{"formula": "amorphous InGaZnO_x (In/Ga/Zn molar ratio 1/3/6)", "case": "Zn atom (bonded to 4 O; 3.52 Å from the defect) at an O vacancy (charge +2; the missing O was bonded to 2 Ga and 2 Zn; nearest metals Zn at 2.1 Å, Ga at 2.5 Å, Zn at 2.5 Å, Ga at 3.3 Å and Ga at 3.3 Å)", "xc": "LAK on r2SCAN geometries", "remark": "such values missed their lab check; a learned potential made the glass; includes a lasting rearrangement of the glass", "zinc-67 quadrupolar coupling C_Q [MHz]": 19.0}
{"formula": "amorphous In-Zn mixed oxide with a molar In-to-Zn ratio of 1:3", "case": "Zn atom (bonded to 4 O; 2.90 Å from the defect) at an O vacancy (charge 0; the missing O was bonded to 2 In and 2 Zn; nearest metals In at 1.5 Å, In at 2.0 Å, Zn at 2.5 Å, Zn at 2.9 Å and Zn at 3.0 Å)", "xc": "r²SCAN", "remark": "such values missed their lab check; a learned potential made the glass; includes a lasting rearrangement of the glass", "zinc-67 quadrupolar coupling C_Q [MHz]": -16.5, "EFG tensor asymmetry": 0.81}
{"formula": "amorphous In-Zn mixed oxide with a molar In-to-Zn ratio of 1:5", "case": "Zn atom (bonded to 4 O; 2.04 Å from the defect) at an O vacancy (charge 0; the missing O was bonded to 4 Zn; nearest metals Zn at 1.6 Å, Zn at 1.7 Å, Zn at 1.8 Å, Zn at 2.0 Å and Zn at 3.4 Å)", "xc": "HSE06 on r2SCAN geometries", "remark": "such values missed their lab check; a learned potential made the glass", "zinc-67 quadrupolar coupling C_Q [MHz]": 19.7}
{"formula": "amorphous Ga-Zn oxide (Ga:Zn = 1:5)", "case": "Zn atom (bonded to 4 O; 3.95 Å from the defect) at an O vacancy (charge 0; the missing O was bonded to 1 Ga and 3 Zn; nearest metals Zn at 1.4 Å, Zn at 1.8 Å, Zn at 1.9 Å, Ga at 3.0 Å and Zn at 3.4 Å)", "xc": "HSE06 on r2SCAN geometries", "remark": "such values missed their lab check; a learned potential made the glass; includes a lasting rearrangement of the glass", "zinc-67 quadrupolar coupling C_Q [MHz]": 31.4}
{"formula": "amorphous In-Zn mixed oxide with a molar In-to-Zn ratio of 2:1", "case": "Zn atom (bonded to 4 O; 3.10 Å from the defect) at interstitial H (charge -1; as H on metal; nearest metals In at 1.8 Å, In at 2.1 Å, In at 2.4 Å, Zn at 3.0 Å and Zn at 3.1 Å)", "xc": "r²SCAN", "remark": "such values missed their lab check; a learned potential made the glass; usually not the lowest form at this charge", "zinc-67 quadrupolar coupling C_Q [MHz]": 16.5, "EFG tensor asymmetry": 0.62}
{"formula": "amorphous Ga-Zn mixed oxide with a molar Ga-to-Zn ratio of 1:2", "case": "Zn atom (bonded to 4 O; 3.88 Å from the defect) at interstitial H (charge -1; as H on metal; nearest metals Zn at 1.6 Å, Zn at 1.8 Å, Ga at 3.2 Å, Ga at 3.4 Å and Zn at 3.5 Å)", "xc": "r²SCAN", "remark": "such values missed their lab check; a learned potential made the glass; usually not the lowest form at this charge; includes a lasting rearrangement of the glass; the sign means little, as η is near 1", "zinc-67 quadrupolar coupling C_Q [MHz]": 11.5, "EFG tensor asymmetry": 0.94}
{"formula": "amorphous InGaZnO_x (In/Ga/Zn molar ratio 2/1/3)", "case": "Zn atom (neighbours O at 1.97, 2.02 and 2.04 Å; H at 1.70 Å; nearest metal Zn at 2.99 Å; 1.7 Å from the defect) at two interstitial H from a split H2 (charge 0; as one H on metal and a hydroxyl; the metals nearest to either H are Zn at 1.7 Å, Zn at 1.8 Å, Zn at 2.2 Å, In at 2.6 Å and In at 2.8 Å)", "xc": "r²SCAN", "remark": "such values missed their lab check; a learned potential made the glass", "zinc-67 quadrupolar coupling C_Q [MHz]": -8.2, "EFG tensor asymmetry": 0.70}
{"formula": "amorphous In-Zn mixed oxide with a molar In-to-Zn ratio of 1:2", "case": "Zn atom (bonded to 4 O; 2.27 Å from the defect) at interstitial H (charge +1; as a hydroxyl; nearest metals Zn at 2.3 Å, In at 2.7 Å, Zn at 2.8 Å, In at 2.9 Å and Zn at 3.0 Å)", "xc": "HSE06 on r2SCAN geometries", "remark": "such values missed their lab check; a learned potential made the glass; includes a lasting rearrangement of the glass", "zinc-67 quadrupolar coupling C_Q [MHz]": -25.1}
{"formula": "amorphous InGaZnO_x (In/Ga/Zn molar ratio 3/1/1)", "case": "Zn atom (bonded to 5 O at 1.98 to 2.17 Å), quenched sample no. 7, free of defects", "xc": "HSE06 on r2SCAN geometries", "remark": "such values missed their lab check; a learned potential made the glass", "zinc-67 quadrupolar coupling C_Q [MHz]": 23.4}
{"formula": "InGaZnO₄ in the amorphous phase", "case": "Zn atom (bonded to 4 O; 2.30 Å from the defect) at an O vacancy with one H 4.1 Å away (charge -1; as H on metal; the missing O was bonded to 2 Ga and 1 Zn; the metals nearest to the vacant site are In at 2.0 Å, In at 2.1 Å, In at 2.4 Å, Ga at 2.8 Å and Ga at 3.5 Å)", "xc": "HSE06 on r2SCAN geometries", "remark": "such values missed their lab check; a learned potential made the glass; it may ionize in a larger cell; metals trap two of the electrons, and in HSE06 such forms are almost never as stable as charge +1", "zinc-67 quadrupolar coupling C_Q [MHz]": 17.5}
{"formula": "amorphous Ga-Zn oxide (Ga:Zn = 1:1)", "case": "Zn atom (bonded to 4 O; 3.58 Å from the defect) at an O vacancy holding one H (charge -1; as H on metal; the missing O was bonded to 2 Ga and 1 Zn; nearest metals Ga at 1.4 Å, Ga at 2.0 Å, Zn at 2.0 Å, Ga at 3.3 Å and Ga at 3.5 Å)", "xc": "HSE06 on r2SCAN geometries", "remark": "such values missed their lab check; a learned potential made the glass; metals trap two of the electrons; includes a lasting rearrangement of the glass", "zinc-67 quadrupolar coupling C_Q [MHz]": 27.2}
{"formula": "amorphous InGaZnO_x (In/Ga/Zn molar ratio 1/1/2)", "case": "Zn atom (bonded to 4 O; 3.97 Å from the defect) at interstitial H (charge +1; as a hydroxyl; nearest metals Ga at 2.5 Å, Zn at 2.6 Å, Ga at 2.7 Å, In at 2.7 Å and In at 2.8 Å)", "xc": "LAK on r2SCAN geometries", "remark": "such values missed their lab check; a learned potential made the glass; includes a lasting rearrangement of the glass", "zinc-67 quadrupolar coupling C_Q [MHz]": 20.1}
{"formula": "amorphous InGaZnO_x (In/Ga/Zn molar ratio 2/3/1)", "case": "Zn atom (bonded to 4 O; to 5 O without the defect; 2.75 Å from the defect) at interstitial H (charge +1; as a hydroxyl; nearest metals Ga at 2.5 Å, Ga at 2.6 Å, Ga at 2.6 Å, Zn at 2.7 Å and In at 2.8 Å)", "xc": "HSE06 on r2SCAN geometries", "remark": "such values missed their lab check; a learned potential made the glass", "zinc-67 quadrupolar coupling C_Q [MHz]": 21.2}
{"formula": "amorphous InGaZnO_x (In/Ga/Zn molar ratio 3/2/1)", "case": "Zn atom (bonded to 4 O; 3.37 Å from the defect) at interstitial H (charge -1; as a hydroxyl; nearest metals Ga at 2.4 Å, Ga at 2.5 Å, In at 2.6 Å, In at 2.9 Å and Ga at 3.3 Å)", "xc": "HSE06 on r2SCAN geometries", "remark": "such values missed their lab check; a learned potential made the glass; metals trap two of the electrons, and in HSE06 such forms are almost never as stable as charge +1", "zinc-67 quadrupolar coupling C_Q [MHz]": 29.3}